[r²SCAN+rVV10] Cs2Sr2SbP (space group P4mm): mean atoms-in-molecules (AIM) charge on Cs = 0.68 e, mean atoms-in-molecules (AIM) charge on Sr = 1.35 e, mean atoms-in-molecules (AIM) charge on Sb = -2.00 e, mean atoms-in-molecules (AIM) charge on P = -2.07 e
[r²SCAN+rVV10] La2Sn3Bi3 (space group Pmmm): mean atoms-in-molecules (AIM) charge on La = 1.41 e, mean atoms-in-molecules (AIM) charge on Sn = -0.37 e, mean atoms-in-molecules (AIM) charge on Bi = -0.56 e
[r²SCAN+U] orthorhombic BaY₂NiO₅ (space group Immm, #71): mean atoms-in-molecules (AIM) charge on Ba = 1.55 e, mean atoms-in-molecules (AIM) charge on Y = 2.18 e, mean atoms-in-molecules (AIM) charge on Ni = 1.25 e, mean atoms-in-molecules (AIM) charge on O = -1.43 e
[DFT-r2SCAN] HfAg (space group P4/nmm): mean atoms-in-molecules (AIM) charge on Hf = 0.85 e, mean atoms-in-molecules (AIM) charge on Ag = -0.76 e
[r²SCAN+rVV10] triclinic PdSe₂S₄Cl₂ (space group P1̄, #2): mean atoms-in-molecules (AIM) charge on Pd = 0.46 e, mean atoms-in-molecules (AIM) charge on Se = 0.36 e, mean atoms-in-molecules (AIM) charge on S = -0.05 e, mean atoms-in-molecules (AIM) charge on Cl = -0.50 e
[r²SCAN+rVV10] PdPaBr6 (space group C2/m): mean atoms-in-molecules (AIM) charge on Pd = 0.40 e, mean atoms-in-molecules (AIM) charge on Pa = 2.39 e, mean atoms-in-molecules (AIM) charge on Br = -0.46 e
[DFT-r2SCAN] monoclinic Zr₄Ni₂Al₅ (space group P2/m, #10): mean atoms-in-molecules (AIM) charge on Zr = 1.27 e, mean atoms-in-molecules (AIM) charge on Ni = -1.62 e, mean atoms-in-molecules (AIM) charge on Al = -0.37 e
[r²SCAN+U] triclinic MgCrV(PO₄)₂(OH)₂ (space group P1̄, #2): mean atoms-in-molecules (AIM) charge on Mg = 1.77 e, mean atoms-in-molecules (AIM) charge on Cr = 1.92 e, mean atoms-in-molecules (AIM) charge on V = 2.07 e, mean atoms-in-molecules (AIM) charge on H = 0.62 e, mean atoms-in-molecules (AIM) charge on P = 3.90 e, mean atoms-in-molecules (AIM) charge on O = -1.48 e
[r²SCAN+rVV10] TlPSe2S (space group Immm): mean atoms-in-molecules (AIM) charge on Tl = 0.62 e, mean atoms-in-molecules (AIM) charge on P = 0.84 e, mean atoms-in-molecules (AIM) charge on Se = -0.44 e, mean atoms-in-molecules (AIM) charge on S = -0.59 e
[DFT-r2SCAN] orthorhombic AgCrZrSe₄ (space group Imma, #74): mean atoms-in-molecules (AIM) charge on Ag = 0.38 e, mean atoms-in-molecules (AIM) charge on Cr = 1.28 e, mean atoms-in-molecules (AIM) charge on Zr = 2.07 e, mean atoms-in-molecules (AIM) charge on Se = -0.93 e
[r²SCAN+U] orthorhombic CaW₂O(PO₄)₂ (space group Pnma, #62): mean atoms-in-molecules (AIM) charge on Ca = 1.69 e, mean atoms-in-molecules (AIM) charge on W = 2.09 e, mean atoms-in-molecules (AIM) charge on P = 3.88 e, mean atoms-in-molecules (AIM) charge on O = -1.51 e
[r²SCAN+U] monoclinic Na₉U₃Si₄O₂₀F₂ (space group P2/m, #10): mean atoms-in-molecules (AIM) charge on Na = 0.89 e, mean atoms-in-molecules (AIM) charge on U = 3.00 e, mean atoms-in-molecules (AIM) charge on Si = 3.32 e, mean atoms-in-molecules (AIM) charge on O = -1.43 e, mean atoms-in-molecules (AIM) charge on F = -0.89 e